First-principles data

Calculations on SnS (P3m1) (+1.5% biaxial strain in the (0001) plane) with r²SCAN+rVV10 yield an elastic strain energy of 2.378 meV/atom and a ⟨σ∥⟩ (tension positive) of 0.916 GPa.
Calculations on Hg4Zn2S3Se3 (P3m1, trigonal) with BEEF-vdW yield a lowest Γ-point phonon frequency excluding acoustic modes (imaginary reported as negative) of 14.39 1/cm.
Calculations on Ga7NP6 (R3m) with GFN1-xTB (tight binding) yield a volume of 21.2 A^3/atom.
Calculations on WP (I4_1md, tetragonal) with PBEsol yield a ρλ figure of merit for basal-plane transport of 10.76 10⁻¹⁶ Ω m² and a bulk resistivity × MFP, c direction of 9.210 10⁻¹⁶ Ω m².
Calculations on WCo (P4/mmm) with r²SCAN+rVV10 yield a density of states within about 0.2 eV of the Fermi energy of 0.501 states/eV per atom, a mean carrier speed at the Fermi energy of 6.100 10⁵ m/s, a polarization-averaged intraband plasma energy of 6.651 eV, a basal-plane Drude plasma energy ħω_p of 7.121 eV, a c-axis Drude plasma frequency of 5.593 eV and an orientation-averaged ρλ product of 7.753 10⁻¹⁶ Ω m².
With SevenNet-l3i5 (machine-learned potential), we obtain for W3Ru (Immm, orthorhombic) (with the lattice vectors of V3Ru) a lowest Γ-point phonon frequency excluding acoustic modes (imaginary reported as negative) of 61.99 1/cm.
Calculations on CaAl2P2 (R-3m, rhombohedral) with SevenNet-0 (machine-learned potential) (remark: without LO-TO splitting) yield a highest Γ-point phonon frequency of 372 1/cm.
Calculations on K2Na2SiO4 (C2/m) with r2SCAN yield an average distance from the Si site to its 6 nearest neighbors of 1.929 angstrom.
Calculations on CdInAlTe4 (I-4, tetragonal) with PBEsol yield an incompressibility of 27 GPa.
Calculations on YMoN3 (Ama2, orthorhombic) with WC yield a direction-averaged hole mass mh (harmonic mean) of 0.803 m_e.
Calculations on Ga3Al3Sb4As2 (P3m1) with r2SCAN yield a computed band gap of 0.69 eV.
With optB88-vdW, we obtain for Cd4ZnS5 (R3m) a volume of 25.1 A^3/atom.